Computed values

Q: What does r²SCAN+rVV10 give for the polar Pca2₁ phase of ZrO2 with 12.5 cat.% Ga and compensating vacancies on 3.12% of O sites ((001) film at 0% biaxial strain, one quasi-random Zr28Ga4O62 cell) (remark: the polar phase is strongly distorted)?
A: The mean polar displacement of the anions from their fluorite sites is 0.167 Å.

Task: estimate the r²SCAN+rVV10 result for polar orthorhombic (Pca21) ZrO2 with uncompensated vacancies on 3.12% of the O sites ((001) film at +2% biaxial strain, Zr32O62 cell).
Answer: mean polar displacement of the anions from their fluorite sites 0.288 Å